Computed values

rVV10 gives a sheet of BiIn3Te6 (P21/m) (2 layers) a DOS near E_F (about ±0.2 eV) of 0.192 states/eV per atom.
GGA-PBEsol predicts that Sc4InGeC2 (P-6m2, hexagonal) has a DOS near E_F (about ±0.2 eV) of 0.465 states/eV per atom, a G_H of 65.69 GPa, a polycrystalline Young's modulus (Hill) of 161.2 GPa, an elastic stiffness coefficient c11 of 201.3 GPa, an elastic stiffness coefficient c12 of 60.46 GPa and an elastic stiffness coefficient c13 of 40.17 GPa.
LDA gives a thin film exposing the (11-20) face of IrCu3Al6 (around 8 angstroms thick, outermost aluminum swapped out for titanium) a DOS near E_F (about ±0.2 eV) of 0.900 states/eV per atom and a highest spin magnetic moment among all atomic sites of 0.012 Bohr magnetons.
GGA-PBEsol gives MgNi3 (P63/mmc) a DOS near E_F (about ±0.2 eV) of 0.978 states/eV per atom, a spin polarisation in the vicinity of the Fermi level of -54.72 % and a highest spin magnetic moment among all atomic sites of 0.408 Bohr magnetons.